Calculated properties

Compound  Symmetry  Case  Method  Remark  Result
(1̄11) facet of monoclinic HfO₂ hydroxylated to 2.3 terminal and 2.3 bridging OH sites per nm²  -  gain peak (mostly the O-H stretch of hydrogen-bonded OH bonded to two Hf; the highest in wavenumber of 3 such) in the infrared difference spectrum (after less before, reacting groups only, field normal to the surface, 20 cm-1 line width) of the step (O)2HfCl2* + H2O → (O)2HfCl(OH)* + HCl (earlier: HfCl4 binds at O-H and loses Cl as HCl, then the grafted group loses Cl as HCl to another O-H), 1.3 nm² cell  r2SCAN+rVV10  such values missed their lab check in r2SCAN+rVV10; the product may have lower forms  harmonic wavenumber 3641 cm-1
diamond cubic Si  Fd-3m  interstitial C next to interstitial C, charge -1, C2h symmetry, local vibrational mode: the highest of 5, shared by the defect's C and C  RPBE at r2SCAN's lattice  -  harmonic wavenumber (64-site cell, one k-point) 1138 cm-1
β-Ga₂O₃  -  chlorine substitutional on oxygen next to a beryllium substitutional on gallium (Cl_O–Be_Ga), charge 0, at a 4-fold site of Ga and a 3-fold site of O, Cs symmetry, local vibrational mode: the 2nd highest of 2  RPBE at r2SCAN's lattice  its lab check passed, but had no case like this; may lie within the host's longitudinal optical band  harmonic wavenumber 833 cm-1
InGaZnO₄  P2/m, No. 10  oxygen interstitial next to a tin substitutional on gallium (Oᵢ–Sn_Ga), Ga and Zn ordered in rows, charge -1, Cs symmetry, local vibrational mode: the highest of 2 found about its light atoms, mainly a stretch of Sn-O  DFT (r2SCAN)  its lab check passed, but had no case like this; further local modes may be missing  harmonic wavenumber 848 cm-1; harmonic wavenumber (¹⁸O in place of ¹⁶O at the defect's O) 829 cm-1
otherwise H-covered Ge(110)  -  band of the antisymmetric stretch of H bonded to Ge and Si (one mode per cell) at the reacting site after the step SiH3* → SiH* + H2(g) (at two bonded surface atoms (Ge-SiH3 and Ge-H)), 1.4 nm² cell  DFT (PBEsol)  the product may have lower forms  harmonic wavenumber 1301 cm-1
α-cristobalite SiO₂(101) with a single-silanol density of 4.9 nm⁻²  -  gain peak (mostly the symmetric C-H stretch of CH3 bonded to O) in the infrared difference spectrum (after less before, reacting groups only, field normal to the surface, 20 cm-1 line width) of the step O-H* + Hf(MeCp)2Me(OMe) → O-Hf(MeCp)2(OMe)* + CH4, 1.6 nm² cell  r2SCAN+rVV10  such values missed their lab check in r2SCAN+rVV10; the product may have lower forms  harmonic wavenumber 2977 cm-1
bare AlN(10-10)  -  gain peak (mostly the umbrella of CH3 bonded to Al and Si) in the infrared difference spectrum (after less before, reacting groups only, field normal to the surface, 20 cm-1 line width) of the step SiMe3(NMe2) → SiMe3* + NMe2*, 0.9 nm² cell  r2SCAN+rVV10  the product may have lower forms  harmonic wavenumber 1277 cm-1
fluorinated α-Al2O3(0001), with 15.3 bridging F per nm²  -  band of the skeletal bend at Al bonded to three F and three O (mixed with the symmetric Al-F stretch of F bonded to two Al; motion of the slab's own bonds; one mode per cell), 1.4 nm² cell  rev-vdW-DF2  such values missed their lab check in r2SCAN+rVV10; less sure, as it couples to atoms that were held  harmonic wavenumber 725 cm-1
gaseous Fe(NO)⁻  -  triplet, anion of: nitrosyliron  ωB97X-D3(BJ)  -  harmonic wavenumber (mode 1 of 4 in ascending order) 108 cm-1; harmonic wavenumber (mode 2 of 4 in ascending order) 111 cm-1; harmonic wavenumber (mode 3 of 4 in ascending order) 391 cm-1; harmonic wavenumber (mode 4 of 4 in ascending order) 1721 cm-1
gaseous SO2⁺  -  doublet, cation of: sulfur dioxide  ωB97X-D3(BJ)  -  harmonic wavenumber (mode 1 of 3 in ascending order) 427 cm-1; harmonic wavenumber (mode 2 of 3 in ascending order) 1180 cm-1; harmonic wavenumber (mode 3 of 3 in ascending order) 1341 cm-1
2H-WSe₂  -  hydrogen interstitial next to a phosphorus substitutional on selenium (Hᵢ–P_Se), 2H polytype, at the measured lattice, charge 0, C3v symmetry, local vibrational mode: the highest of 4, mainly a stretch of P-H  hybrid DFT (HSE06)  -  harmonic wavenumber 2459 cm-1
gaseous CFClI  -  name: chlorofluoroiodomethyl radical  ωB97X-D3(BJ)  -  harmonic wavenumber (mode 1 of 6 in ascending order) 202 cm-1; harmonic wavenumber (mode 2 of 6 in ascending order) 295 cm-1; harmonic wavenumber (mode 3 of 6 in ascending order) 402 cm-1; harmonic wavenumber (mode 4 of 6 in ascending order) 504 cm-1; harmonic wavenumber (mode 5 of 6 in ascending order) 904 cm-1; harmonic wavenumber (mode 6 of 6 in ascending order) 1182 cm-1
zinc-blende SiGe  -  hydrogen interstitial next to a phosphorus substitutional on germanium (Hᵢ–P_Ge), an ordered alloy, charge 0, C3v symmetry, local vibrational mode: the 3rd highest of 4, 2-fold degenerate  PBEsol at r2SCAN's lattice  -  harmonic wavenumber (64-site cell, one k-point) 430 cm-1
β-Si3N4(0001) with 6.0 F and 6.0 NH per nm²  -  band of the bend of NH bonded to two Si (mixed with the antisymmetric Si-N stretch of NH bonded to two Si; 9 modes per cell), 1.5 nm² cell  rev-vdW-DF2  such values missed their lab check in r2SCAN+rVV10  harmonic wavenumber (intensity-weighted mean) 1155 cm-1
cassiterite (SnO₂)  -  oxygen interstitial (Oᵢ), charge +1, C1 but nearly C2 symmetry, local vibrational mode: the highest of 2, mainly a stretch of O-O  PBEsol at r2SCAN's lattice  its lab check passed, but had no case like this  harmonic wavenumber 1073 cm-1
gaseous WO2F⁻  -  singlet, anion of: fluorodioxotungsten  ωB97X-D3(BJ)  -  harmonic wavenumber (mode 1 of 6 in ascending order) 123 cm-1; harmonic wavenumber (mode 2 of 6 in ascending order) 192 cm-1; harmonic wavenumber (mode 3 of 6 in ascending order) 303 cm-1; harmonic wavenumber (mode 4 of 6 in ascending order) 615 cm-1; harmonic wavenumber (mode 5 of 6 in ascending order) 952 cm-1; harmonic wavenumber (mode 6 of 6 in ascending order) 1016 cm-1